Simulation summary

crystal & space group & case & theory & remark & result & experimental value \\
\hline
a-In–Ga–Zn–O with cation ratio In:Ga:Zn = 2:1:2 & - & O atom (bonded to 2 In, 1 Ga and 1 Zn at 1.92 to 2.23 Å), defect-free, quenched sample 3 & r²SCAN with semicore states & such values missed their lab check; a learned potential made the glass; the sign means little, as η is near 1 & quadrupole coupling C_Q of ¹⁷O -1.87 MHz & - \\
clean Mo(110) surface & - & reaction MoCl5 → MoCl4* + Cl* at a full inhibitor layer of benzotriazole (bound by benzotriazole → C6H5N3*; 2.0 per nm²), 1.54 nm² cell, gas at 10 Pa & transition-state theory on r²SCAN+rVV10 & not checked against measurements; an upper limit; the inhibitors move aside, over an unknown barrier; with estimated vibrations & log10 of the net rate per site in s⁻¹, ignoring competing reactions (250 °C) 4.1; log10 of the net rate per site in s⁻¹, ignoring competing reactions (400 °C) 4.1; log10 of the net rate per site in s⁻¹, ignoring competing reactions (550 °C) 4.0 & - \\
gas-phase dissociation AlH3(NHMe2) → AlH2(NHMe2) + H & - & - & CCSD(T)//ωB97X-D3(BJ) & not checked against measurements & bond dissociation energy at 0 K 3.75 eV & - \\
gaseous Co(tmeda) & - & name: (tetramethylethylenediamine)cobalt & ωB97M-V//ωB97X-D3(BJ) & - & Co 3d share of the extra electron's orbital in the fragmented anion 98 %; root-mean-square radius of the extra electron's orbital in the fragmented anion 0.8 Å & - \\
m-hafnium(IV) oxide & - & pair made of fluorine replacing oxygen and a hydrogen interstitial, on the O site with 3 Hf neighbours at a mean 2.08 Å, net spin 1 μB at charge +1 and 0 μB at charge 0, in a metastable form at charge 0 & HSE06 + one-dimensional multiphonon theory & one charge is never the lowest (negative U); a lower electronic state was found; near or past the s-wave limit, so it only shows fast capture; such values missed their lab check badly, and real capture can be far faster & direct multiphonon capture cross-section at 300 K (electron capture at charge +1) 3.5e-13 cm²; direct multiphonon capture cross-section at 150 K (electron capture at charge +1) 6.6e-13 cm²; direct multiphonon capture cross-section at 450 K (electron capture at charge +1) 2.5e-13 cm²; direct multiphonon capture coefficient at 300 K (electron capture at charge +1) 3.2e-06 cm³/s; activation energy of the capture cross-section near 300 K (electron capture at charge +1) -0.02 eV & - \\
two-atom system of uncharged N and Y in free space & - & lowest electronic state found, the interaction energy over the bare nuclei's repulsion & scalar-relativistic r²SCAN & not checked against measurements & screening function (1 Å apart) 0.00963; screening function (1.1 Å apart) 0.00568; screening function (1.2 Å apart) 0.00302; screening function (1.3 Å apart) 0.00120; screening function (1.4 Å apart) -5.13e-05; screening function (1.5 Å apart) -0.000912 & - \\
gaseous Nb(NtBu)H3 & - & name: (tert-butylimido)trihydridoniobium & ωB97X-D3(BJ) & - & Nb-N distance 1.712 Å; Nb-H distance (center to ligand) 1.784 Å; H-Nb-H angle 116 degrees; H-Nb-N angle 101 degrees & - \\
two-atom system of uncharged Cl and Zr in free space & - & lowest electronic state found, spin-unrestricted & scalar-relativistic r²SCAN & - & net number of unpaired spins (2 Å apart) 3 & - \\
Hf single atom + V_S(top) in free-standing 1H-MoS$_{2}$ monolayer & - & where it lands from below & r²SCAN+rVV10 & this method missed its lab check & height above the sheet's mid-plane -2.77 Å & - \\
polar orthorhombic ZrO$_{2}$ (space group 29) with cation-site Y at 6.25% and compensating O vacancies on 1.56% of the O sublattice & - & (111) film at -2% biaxial strain, one quasi-random Zr30Y2O63 cell & r²SCAN+rVV10 & not checked against measurements & mean static permittivity (at fixed strain) 24.4; static permittivity normal to the film (at fixed strain) 24.9; mean optical permittivity 4.97; static permittivity along the long axis a (at fixed strain) 20.2; static permittivity along b (at fixed strain) 24.8; static permittivity along the polar axis c (at fixed strain) 28.3 & - \\
Ta surface vacancy on CuAl$_{2}$-structured Ta$_{2}$Si(110) with mixed Si–Ta termination & - & ideal cut, lowest-energy termination & r²SCAN + transition-state theory with r²SCAN vibrations & this method missed its lab check on pure metals' adatoms; a lower path may exist; this ideal face wouldn't be stable in equilibrium & log10 of the defect's own diffusion coefficient in cm²/s at 300 °C (across [001]) -45.7 & - \\
a-InGaZnO$_{4}$ cooled at a rate of 3 × 10¹² K/s & - & O atom (bonded to 1 In and 2 Ga; 3.20 Å from the defect) at an O vacancy (charge 0; the missing O was bonded to 2 Ga and 2 Zn; nearest metals Ga at 1.5 Å, Zn at 1.8 Å, Zn at 1.9 Å, Ga at 2.4 Å and Zn at 3.5 Å) & r²SCAN & not checked against measurements; a learned potential made the glass; with the core hole its sign may differ & initial-state O 1s binding-energy shift (relative to its element's mean in the defect-free film) -0.02 eV; initial-state O 1s binding-energy shift (relative to the same atom without the defect) 0.23 eV & - \\
O vacancy with added 2 H near the interface of amorphous HfO2 on monolayer WSe2 & - & 2.0 Å into the amorphous HfO2 from interface 1 & r²SCAN+rVV10 & one site in one model; the defect moves or rebonds away from this site; includes a wider rearrangement of the stack; a lower structure may be missing; not checked against measurements & binding energy (positive if bound) relative to 2 separate atoms of interstitial H 5.3 Å into the amorphous HfO2 (Fermi level at mid-gap of monolayer WSe2) 1.23 eV; binding energy (positive if bound) relative to 2 separate atoms of interstitial H 5.3 Å into the amorphous HfO2 (Fermi level at the CBM of monolayer WSe2) 3.16 eV & - \\
rutile TiO2 with 2 Sc for Ti and 1 Mo for Ti in 8 formula units & - & lowest arrangement found, stress-free, space group Imm2, the ideal rutile cell's axes a ≤ b & PBEsol on r²SCAN+rVV10 geometries & not checked against measurements & mean Born effective charge of Sc along a 4.68 e; mean Born effective charge of Sc along b 4.68 e; mean Born effective charge of Sc along c 5.06 e; mean Born effective charge of O along a -2.66 e; mean Born effective charge of O along b -2.66 e; mean Born effective charge of O along c -3.07 e & - \\
methyl-functionalized amorphous SiO$_{2}$ (model of SiOCH) with 2.8 Si-CH$_{3}$/nm² and 1.4 OH/nm² & - & methanethiol adsorbed, 1.45 nm² cell & transition-state theory on rev-vdW-DF2//r²SCAN+rVV10 & not checked against measurements; one patch of a glass that a learned potential made; the slab may have a lower form & Arrhenius activation energy of molecular desorption (250 °C) 0.43 eV; log10 of the rate constant of molecular desorption in s⁻¹ (150 °C) 10.4; log10 of the rate constant of molecular desorption in s⁻¹ (250 °C) 11.4; log10 of the rate constant of molecular desorption in s⁻¹ (350 °C) 12.0; log10 of the rate constant of molecular desorption in s⁻¹ (450 °C) 12.5 & - \\
β-trisilicon tetranitride & - & pair made of hafnium replacing silicon and a silicon-on-nitrogen antisite defect, charge +4, Cs symmetry, atom: the defect's Si, with 4 N and 1 Si as neighbours & r²SCAN & further local modes may be missing & on-site force constant (stiffest axis, with all other atoms held) 51.8 eV/Å²; on-site force constant (middle axis, with all other atoms held) 31.1 eV/Å²; on-site force constant (softest axis, with all other atoms held) 22.5 eV/Å² & - \\
polar orthorhombic (Pca21) HfO$_{2}$ with Sr on 6.25% of the cation sites and compensating vacancies on 3.12% of the O sites, with the dopants filling adjacent cation planes in turn, normal to the polar phase's b axis & - & stress-free, Hf30Sr2O62 cell, lowest unconstrained path found for polarization reversal in 32 formula units & r²SCAN+rVV10 & not checked against measurements; may be too low & switching barrier 48.0 meV per formula unit & - \\
SiH$_{2}$N(CH$_{3}$)$_{2}$* dissociation to N(CH$_{3}$)$_{2}$* and SiH$_{2}$* on the silicon-terminated hexagonal MoSi$_{2}$(10$\bar{1}$1) surface & - & - & harmonic transition-state theory on rev-vdW-DF2 & this method missed its lab check on barriers; the surface itself rearranges; further bonds break past the saddle & log10 of the forward rate constant in s⁻¹ (200 °C) 9.5; log10 of the forward rate constant in s⁻¹ (300 °C) 10.1; log10 of the forward rate constant in s⁻¹ (400 °C) 10.5 & - \\
surface reaction Al(CH$_{3}$)Cl$_{2}$_ads → Al(CH$_{3}$)Cl_ads + Cl_ads on IrAl(110), Al/Ir termination & - & - & RPBE//rev-vdW-DF2 & - & activation barrier from the adsorbed reactant 0.32 eV; energy of the transition state relative to the gas-phase reactant -0.61 eV & - \\
gaseous AlMe3(NCMe)⁺ & - & doublet, cation of: (acetonitrile)trimethylaluminium & ωB97X-D3(BJ) & - & largest C-Al-N angle 108 degrees & - \\
NaAg2 & Fd-3m & r2SCAN structure & GGA-PBEsol & - & ballistic conductance per area (across the (001) plane) 0.548 ×10¹⁵ S/m²; ballistic conductance per area (across the (110) plane) 0.540 ×10¹⁵ S/m²; ballistic conductance per area (across the (111) plane) 0.523 ×10¹⁵ S/m² & - \\
Ba-doped m-ZrO$_{2}$ (P21/c), 6.25 cat% Ba, with 3.12% compensating O vacancies & - & clamped to the polar phase's (001) plane at 0% biaxial strain, in its own lowest orientation, one quasi-random Zr30Ba2O62 cell & r²SCAN+rVV10 & not checked against measurements & shortest edge of the pseudocubic cell 5.056 Å; middle edge of the pseudocubic cell 5.296 Å; longest edge of the pseudocubic cell 5.315 Å & - \\
Si(100)-(2×1), with one Cl on each dimer atom & - & O atom (in O2S; bonded to S, and to Si of the surface) of reacted SO2 (inserted into a surface Si-Si bond), coverage 0.85 per nm² & r²SCAN+rVV10 & other products may be lower & bond length O-S 1.65 Å; bond length O-Si (to the surface) 1.67 Å; height above the adsorbate-free surface's top heavy atom -1.0 Å & - \\
the Σ41 (443)[1-10] symmetric tilt grain boundary in fcc Al & - & - & RPBE & not checked against measurements & work of separation 1.22 J/m² & - \\
gaseous Cu(iPrCp) & - & - & PBE0-D3(BJ) & - & dipole moment 2.04 D; HOMO energy -5.47 eV; calculated HOMO-LUMO gap 3.36 eV; zero-point energy 438.1 kJ/mol; standard entropy at 298 K 406 J/(mol K); harmonic wavenumber of the strongest infrared band 769 cm-1 & - \\
B2 TiBe & - & - & GGA-PBEsol & - & lattice constant a 2.906 Å & a = 2.94 Å (B2, CsCl type, metastable phase, approximate stoichiometry) \\
hydroxyl-covered β-Ga$_{2}$O$_{3}$(010) slab with 5.8 terminal and 5.8 bridging OH per nm² of surface & - & C atom (in C2H6Ga; bonded to 3 H and Ga; one of 2 alike) of the adsorbed product of the step O-H* + GaMe3 → O-GaMe2* + CH4, coverage 0.73 per nm² & HSE06 ΔSCF on r²SCAN+rVV10 geometries & its lab check passed, but had no case like this; the product may have lower forms & core-level C 1s binding energy (from the vacuum level of the adsorbate-free surface, calibrated to one measured line) 288.54 eV & - \\
breaking of the Sn-O bond in a cluster model of SnO$_{2}$, Sn(OH)$_{3}$-OSn(OH)$_{3}$, on reaction with HF$_{2}$⁻ in the aqueous phase & - & 1 further explicit water, etchant at 1 mol/L, a path on which the metal first binds the new group & ωB97M-V/C-PCM//B3LYP-D4 & this method missed its lab check; includes the metal's uptake of water; the metal may hold too few waters; with so few waters the separated reactants lie too high, so the etchant seems too reactive; forms with a further bridge, which can be much lower, were left out & Gibbs energy of the reactant complex relative to the separated reactants (25 °C) -33.0 kJ/mol; Gibbs energy of the first transition state relative to the separated reactants (Sn-F forms, 25 °C) -30.9 kJ/mol; Gibbs energy of the first intermediate relative to the separated reactants (with the bond whole and a new group other than water on the metal, 25 °C) -75.5 kJ/mol; Gibbs energy of the second transition state relative to the separated reactants (H transfer, 25 °C) -67.7 kJ/mol; Gibbs energy of the second intermediate relative to the separated reactants (with the bond whole and a new group other than water on the metal, 25 °C) -96.7 kJ/mol; Gibbs energy of the third transition state relative to the separated reactants (Sn-F forms and H transfer, 25 °C) -76.4 kJ/mol & - \\
Yb-substituted wurtzite AlN (33.3% cation-site substitution) & - & stress-free, one quasi-random Al32Yb16N48 cell & r²SCAN+rVV10 & - & mean Bader charge of Al 2.49 e; mean Bader charge of Yb 1.91 e; mean Bader charge of N -2.29 e & - \\
clean W(110) surface & - & reaction Ta(NMe2)5 → Ta(NMe2)4* + NMe2* (Ta(NMe2)5 = pentakis(dimethylamido)tantalum) at a full inhibitor layer of (dimethylamino)trimethylsilane (bound by SiMe3(NMe2) → SiC5H14N* + ½ H2; 2.0 per nm²), 1.48 nm² cell, gas at 10 Pa & transition-state theory on rev-vdW-DF2//r²SCAN+rVV10 & not checked against measurements; the inhibitors move aside, over an unknown barrier; with estimated vibrations & Arrhenius activation energy of the reaction from the adsorbed state (250 °C) 2.82 eV; log10 of the rate constant of the reaction from the adsorbed state in s⁻¹ (250 °C) -17.6; log10 of the reaction probability per collision (250 °C) -33.1 & - \\
monoclinic (P21/c) HfO$_{2}$ where Gd and Sc occupy 3.12% and 3.12% of the cation sites and compensating vacancies occupy 1.56% of the O sites & - & stress-free, one quasi-random Hf30GdScO63 cell & r²SCAN+rVV10 & - & effective coordination number of Gd 6.7; mean bond length of Gd 2.275 Å; effective coordination number of Hf 6.7; mean bond length of Hf 2.125 Å; effective coordination number of Sc 5.9; mean bond length of Sc 2.110 Å & - \\
gaseous Ni(CO)(CNMe) & - & name: carbonyl(methyl isocyanide)nickel & CCSD(T)//ωB97X-D3(BJ) & not checked against measurements; a large triples correction & vertical ionization energy 6.90 eV; adiabatic ionization energy 6.81 eV & - \\